Computed values

According to r2SCAN on r2SCAN+rVV10 geometries, the reaction Si-C + NH3 → Si-NH2 + H-C of one molecule with one Si-C bond in hydrogenated amorphous silicon carbonitride (SiCN:H) with 21% H (modelled as Si46N32C26H28) (mean over 3 typical bonds) (remark: barely checked against measurements; the glass is a bond-switching model; this glass's gap and easiest reactions may be those of defects; probably about 0.2 eV too low, to judge by coupled cluster on molecules; many such bonds gave no path; at some sites a higher saddle may lie on the way) has an energy of the transition state with respect to the separated reactants (free molecule and glass) of 2.23 eV. At the optB88-vdW//r2SCAN+rVV10 level, the reaction N-H* + MoO2Cl2 → N-MoO2Cl* + HCl at a full inhibitor layer of butanoic acid (bound by nPrCOOH + NH2* → C4H7O2* + NH3; 4.3 per nm²), less one molecule per cell, on a-Si3N4 slab terminated by NH2 (4.3 nm⁻²) and NH (4.3 nm⁻²) (A = 1.16 nm² per cell) (remark: not checked against measurements; its edge-sharing tetrahedra may be unusually reactive; one patch of a glass that a learned potential made; the slab has a lower form) shows a transition-state energy relative to the separated reactants of 0.54 eV, an activation barrier relative to the adsorbed state of 1.41 eV, a reaction energy with the products still adsorbed, referenced to the separated reactants of 0.23 eV and a reaction energy between isolated reactants and isolated products of 0.53 eV. At the HSE06-D3(BJ)//r2SCAN+rVV10 level, the reaction O-H* + MoO2Cl2 → O-MoO2Cl* + HCl at a full inhibitor layer of CF3COOH (bound by CF3COOH + OH* → C2O2F3* + H2O; 3.4 per nm²) on amorphous SiO2 with 4.1 OH per nm² (1.45 nm² cell) (remark: not checked against measurements; one patch of a glass that a learned potential made; the slab has a lower form) shows a transition-state energy relative to the separated reactants of 1.14 eV, an activation barrier relative to the adsorbed state of 1.56 eV, a reaction energy with the products still adsorbed, referenced to the separated reactants of 0.54 eV and a reaction energy between isolated reactants and isolated products of 0.81 eV. At the rev-vdW-DF2//r2SCAN+rVV10 level, the reaction HfCp(NMe2)3 → Hf(C5H5)(NMe2)2* + NMe2* (HfCp(NMe2)3 = (cyclopentadienyl)tris(dimethylamido)hafnium) at a full inhibitor layer of methanesulfonic acid (bound by MeSO3H → CH3SO3* + ½ H2; 6.1 per nm²), less one molecule per cell, on bare W(110) (1.48 nm² cell) (remark: not checked against measurements; a lower path may exist; from a constrained structure, not a true saddle; the inhibitors move aside, over an unknown barrier) shows a transition-state energy relative to the separated reactants of 5.59 eV, an activation barrier relative to the adsorbed state of 6.30 eV and a ΔETS = ETS(with inhibitor) − ETS(without inhibitor), best site on each surface of 7.97 eV. According to r2SCAN+rVV10, the reaction Ru(PhEt)(Et-chd) → Ru(PhEt)* + Et-chd* (Ru(PhEt)(Et-chd) = (1-ethyl-1,4-cyclohexadiene)(ethylbenzene)ruthenium) at a full inhibitor layer of butanethiol (bound by BuSH → C4H9S* + ½ H2; 5.7 per nm²), less one molecule per cell, on clean Ru(0001) surface (A = 1.57 nm² per cell) (remark: not checked against measurements; from a constrained structure, not a true saddle) has a transition-state energy relative to the separated reactants of 4.30 eV, an activation barrier relative to the adsorbed state of 5.11 eV and a ΔETS = ETS(with inhibitor) − ETS(without inhibitor), best site on each surface of 6.41 eV. According to rev-vdW-DF2//r2SCAN+rVV10, the reaction [C4H10O3P]H* + MoCl5 → [C4H10O3P]MoCl4* + HCl at a full inhibitor layer of butylphosphonic acid (bound by BuPO3H2 + OH* → PC4H10O3* + H2O; 3.3 per nm²) on amorphous HfO2 with 6.7 OH per nm² (1.19 nm² cell) (remark: not checked against measurements; an unconfirmed saddle; one patch of a glass that a learned potential made) has a transition-state energy relative to the separated reactants of 0.37 eV and an activation barrier relative to the adsorbed state of 0.89 eV. According to rev-vdW-DF2//r2SCAN+rVV10, the reaction O-H* + MoOCl4 → O-MoOCl3* + HCl at a full inhibitor layer of bis(dimethylamino)dimethylsilane (bound by SiMe2(NMe2)2 + H* → SiC4H12N* + C2H7N; 1.8 per nm²) on amorphous Al2O3 with 7.2 OH per nm² (1.11 nm² cell) (remark: not checked against measurements; from a constrained structure, not a true saddle; one patch of a glass that a learned potential made; the products lie above the transition state; the slab has a lower form) has a transition-state energy relative to the separated reactants of -0.44 eV and a ΔETS = ETS(with inhibitor) − ETS(without inhibitor), best site on each surface of 0.55 eV. At the r2SCAN+rVV10 level, the reaction [C4H9S]* + Hf(NMe2)4 → NMe2* + [C4H9S]Hf(NMe2)3* (Hf(NMe2)4 = tetrakis(dimethylamido)hafnium) at a full inhibitor layer of diethyl sulfide (bound by Et2S → C4H9S* + ½ H2; 2.7 per nm²) on clean Cu(111) surface (A = 1.48 nm² per cell) (remark: not checked against measurements) shows a transition-state energy relative to the separated reactants of 1.14 eV, an activation barrier relative to the adsorbed state of 1.89 eV and a reaction energy with the products still adsorbed, referenced to the separated reactants of 0.69 eV. According to r2SCAN+rVV10, the reaction O-H* + SiCl4 → O-SiCl3* + HCl (first ligand exchange) on OH-terminated anatase TiO2(001) with 4.7 terminal OH groups per nm² (A = 1.28 nm² per surface cell) (remark: this method missed its lab check on barriers; a lower path may exist; the saddle covers only part of the step) has a transition-state energy relative to the separated reactants of 0.22 eV and an Eb,rev referenced to the adsorbed products of 1.02 eV. According to rev-vdW-DF2//r2SCAN+rVV10, the reaction MoCl5 → MoCl4* + Cl* at a full inhibitor layer of methanesulfonic acid (bound by MeSO3H → CH3SO3* + ½ H2; 5.9 per nm²), less one molecule per cell, on clean Mo(110) surface (A = 1.54 nm² per cell) (remark: not checked against measurements; a higher saddle may lie on the way; an unconfirmed saddle; the reference layer relaxed to a lower form) has a transition-state energy relative to the separated reactants of -0.12 eV. At the rev-vdW-DF2//r2SCAN+rVV10 level, the reaction [C2H3O2]* + Ru(PhEt)(Et-chd) → [C2H3O2]Ru(PhEt)* + Et-chd (Ru(PhEt)(Et-chd) = (1-ethyl-1,4-cyclohexadiene)(ethylbenzene)ruthenium) at a full inhibitor layer of acetic acid (bound by AcOH → C2H3O2* + ½ H2; 5.6 per nm²) on pristine TiN(100) (A = 1.78 nm² per cell) (remark: not checked against measurements; from a constrained structure, not a true saddle) shows a transition-state energy relative to the separated reactants of 4.87 eV. At the r2SCAN+rVV10 level, the reaction B-O + H2O → B-OH + H-O of one molecule with one B-O bond in BPSG oxide with atomic ratios B/Si = 3/14 and P/Si = 2/14 (simulation cell Si28B6P4O75) (one site selected for a low-lying product, d(B–O) = 1.36 Å, ∠B–O–Si = 149°, attacked B with 3 O neighbors, leaving O with 1 B and 1 Si) (remark: barely checked against measurements; the glass is a bond-switching model; probably about 0.2 eV too low, to judge by coupled cluster on molecules) shows an energy of the transition state with respect to the separated reactants (free molecule and glass) of 0.62 eV and an Ea (from the molecule's lowest state next to the bond) of 1.23 eV. According to r2SCAN+rVV10, the reaction Si-O + CH3OH → Si-OCH3 + H-O of one molecule with one Si-O bond in Si27C18O45H54 supercell representing low-k OSG (SiCOH) with 2 terminal methyls per 3 Si (minimum from a search over such bonds) (remark: barely checked against measurements; the glass is a bond-switching model; probably about 0.2 eV too low, to judge by coupled cluster on molecules) has an energy of the transition state with respect to the separated reactants (free molecule and glass) of 0.70 eV. At the HSE06-D3(BJ)//r2SCAN+rVV10 with a ωB97M-V cluster correction level, the etch step (*Si)3SiH + I(g) → (*Si)3Si• + HI(g) (I• taking H) on H-terminated Si(111) (one H per surface Si atom) (simulation cell of 1.15 nm²) (remark: r2SCAN+rVV10 missed its lab check on barriers; semilocal DFT tends to lower or remove radicals' barriers; the saddle may be that of another motion; without the halogen atom's spin-orbit coupling) shows a transition-state energy relative to the separated reactants of 0.03 eV.